Simulation summary

1. C14N2H6SeS in P1: rVV10 formation energy 0.01 eV per atom
2. CaCdC2O6 in R-3, silver substitutional on calcium (Ag_Ca), substituted fraction x = 1/4: DD-RSH-CAM M_tot per cell 1 μB, largest atomic spin magnetic moment 0.757 μB
3. (100) SrMgPd surface in Pnma, 7.5 Å thick film: mBEEF (remark: doubtful: it includes the strain energy of another functional's geometry) surface energy per unit area 0.78 J/m2
4. TiTaV2O6 in R3: optB86b-vdW electronic density of states near the Fermi level (within about 0.4 eV) 0.614 states/eV per atom, spin polarisation near the Fermi level 24.89 %, largest atomic spin magnetic moment 1.996 μB
5. WGaSe4 in C2/m: revTPSS theoretical electronic band gap 0.00 eV
6. BaAl4O7 in C2/c, neutral oxygen monovacancy (V_O) (site 3 of 4), simulation box of 48 atoms: DSH theoretical width of the largest electronic gap close to EF 5.992 eV, theoretical HOMO-LUMO energy gap ΔEHL 5.992 eV
7. Hf3RhS6 in R-3: MACE-MPA-0 (machine-learned potential) volume 19.5 Å3/atom
8. (010) TaMn2B4 surface in Immm, 6.2 Å thick film: r2SCAN theoretical electronic band gap 0.00 eV
9. RuO2 in Pa-3, Y substituting for Ru, 1 in 8: HSE06 substitution energy E_sub -5.09 eV
10. (110) Ba2Sn3O8 surface in C2/m, 17.1 Å thick film: optPBE-vdW (remark: doubtful: it includes the strain energy of another functional's geometry) surface energy per unit area 0.87 J/m2
11. Sc3VRu4 in P4/mmm, Mg substituting for Sc (14-fold site), 1 in 12: PET-OMAD-S (machine-learned potential) substitution energy E_sub 1.28 eV
12. WPt14Pd in P4/mmm, neutral platinum monovacancy (V_Pt) (site 4 of 5), simulation box of 32 atoms: r²SCAN+SOC electronic density of states near the Fermi level (within about 0.4 eV) 1.050 states/eV per atom